unsupported 2-cation-layer (001) slab cleaved from ferroelectric o-HfO2 (Pca21), polar c axis, OH⁻ groups added to the positive face and H⁺ ions to the negative face, 1 of each per 26 Å² surface cell / r²SCAN+rVV10 (remark: not checked against measurements) / (d_1,2 − d_bulk)/d_bulk for cation planes numbered from the +P face: -6.2 %
freestanding ZrO2 membrane with (101) faces and 2 cation layers, derived from the tetragonal P42/nmc polymorph, Miller indices refer to a 3.6 × 3.6 × 5.2 Å cell, 4 O per 45 Å² cell on each surface replaced by 2 F each / r²SCAN+rVV10 (remark: not checked against measurements; the film left that phase as it relaxed, and what it became depends on the search; the phase may yet survive in DFT) / surface relaxation of the metal-layer spacing d_1,2 compared with the bulk crystal (first layer outermost, mean of both surfaces): 25.8 %
unsupported 8-cation-layer (110) slab cleaved from ferroelectric o-Hf0.5Zr0.5O2 (Pca21), pristine surfaces, 2×1 lateral cell, c-axis polarization, Hf and Zr occupying alternate cation planes / r²SCAN+rVV10 (remark: this method missed its lab check) / surface relaxation of the metal-layer spacing d_1,2 compared with the bulk crystal (first layer outermost, mean of both surfaces): -17.8 % / surface relaxation of the metal-layer spacing d_2,3 compared with the bulk crystal (first layer outermost, mean of both surfaces): 8.1 % / surface relaxation of the metal-layer spacing d_3,4 compared with the bulk crystal (first layer outermost, mean of both surfaces): -5.9 % / surface relaxation of the metal-layer spacing d_4,5 compared with the bulk crystal (first layer outermost, mean of both surfaces): 3.5 %